Computed values

double perovskite NiMnSc2O6 by r2SCAN (remark: the magnetic order is undecided) -> magnetic moment per atom 0.10 μ_B/atom
Nb3Te2 (I4/mmm, tetragonal) by r2SCAN -> ρ(300 K) for 8 nm × 8 nm wire from r2SCAN 34.8 uOhm cm
Sr5W2N7 (P-1, triclinic) by r2SCAN -> elastic shear modulus 35 GPa, modulus of elasticity in tension 91 GPa
Mg3Pd4Bi (Im-3m, cubic) by r2SCAN+rVV10 -> calculated density 8.74 g/cc, decomposition energy ΔEd (compound minus competing phases) 50 meV atom⁻¹, crystal binding energy relative to isolated atoms 3.77 eV per atom, total density of states (TDOS) at EF 0.38 per eV per atom